First-principles data

## Cd3Al2GaBi3Te3 in Cm, monoclinic
r²SCAN results
bulk modulus: 41 GPa